Simulation summary

Within r2SCAN, a (0 0 1) slab of ordered Hf<sub>0.5</sub>Ti<sub>0.5</sub>O<sub>2</sub> (P-1) is found to have an ionization energy of 8.07 eV.
A (0 1 0) slab of Al1 Cu1 Se1 Te1 (Cc) was studied in r2SCAN+rVV10, where its ionization energy equals 5.37 eV.
Within r2SCAN, a (10-11) slab of intermetallic YbMg<sub>2</sub>Bi<sub>2</sub> (P-3m1) is found to have an ionization energy of 3.04 eV.
Within r2SCAN, a (2 0 -1) slab of potassium tungsten oxide K<sub>2</sub>WO<sub>4</sub> (C2/m) is found to have an ionization energy of 5.13 eV.